Computed values

amorphous HfO2 with 6.7 OH per 100 Å² of surface, reaction FC6H4NH2 → FC6H4NH2* (which only swaps a proton with the surface), in-plane cell area 1.19 nm², pressure of the gas 10 Pa
functional: transition-state theory on r2SCAN+rVV10
remark: this method missed its lab check on sticking probabilities; a lower path may exist; one patch of a glass that a learned potential made; other bonds change too; the saddle may be that of another motion; the step only swaps a proton, and leaves the molecule whole
log kb (base 10, backward reaction, s⁻¹) at 250 °C: 2.2

bare ruthenium(0001), reaction Ru(dmpd)2 → C14H21Ru* + H* (by C-H scission; Ru(dmpd)2 = bis(2,4-dimethylpentadienyl)ruthenium) at a full inhibitor layer of acetic acid (bound by AcOH → C2H3O2* + ½ H2; 7.6 per nm²), less one molecule per cell,, in-plane cell area 1.57 nm², pressure of the gas 10 Pa
functional: transition-state theory on optB88-vdW//r2SCAN+rVV10
remark: not checked against measurements; a product has no bond to the surface, and might desorb; with estimated vibrations
log kb (base 10, backward reaction, s⁻¹) at 250 °C: 3.2